DFT results

[PBEsol on HSE06 geometries] diamond cubic Si [Fd-3m], Au on Si's site next to interstitial H, charge -1, spin 1/2, about C1 symmetry, nucleus: Si with 4 Si at 2.36 to 2.37 Å, 7.72 Å from the atom with the most spin (remark: the isotropic part lacks core polarization): A_iso(²⁹Si) = -25.5 MHz, ²⁹Si anisotropic HFCC A_aniso (A∥ = A_iso + 2A_aniso) = -3.91 MHz